| Formula | Symmetry | Case | Method | Remark | Result |
|---|---|---|---|---|---|
| alpha-quartz SiO2 | - | Si monovacancy (V_Si), charge -3, spin 1/2, about C1 symmetry, nucleus: O with 2 Si at 1.61 to 1.62 Å, part of the defect, 3.55 Å from the atom with the most spin | PBEsol on HSE06 geometries | HSE06, which gave the structure, may spread the hole too far | isotropic ¹⁷O hyperfine constant A_iso 0.09 MHz; ¹⁷O anisotropic hfi parameter (A∥ − a)/2 -0.18 MHz; oxygen-17 quadrupole coupling constant (QCC) -5.74 MHz; spin density integrated over the atom's Voronoi cell 0.000 electrons |
| monoclinic HfO2 | P21/c | Cr on Hf's site, charge -2, spin 2, about C1 symmetry, nucleus: O with 3 Hf at 2.05 to 2.13 Å, 3.31 Å from the atom with the most spin | HSE06 | - | isotropic ¹⁷O hyperfine constant A_iso -1.17 MHz; ¹⁷O anisotropic hfi parameter (A∥ − a)/2 -0.52 MHz; spin density integrated over the atom's Voronoi cell 0.013 electrons; spin-up minus spin-down s occupation in the atom's PAW sphere 0.001 electrons; atomic p spin population ρ_p (PAW sphere) 0.005 electrons |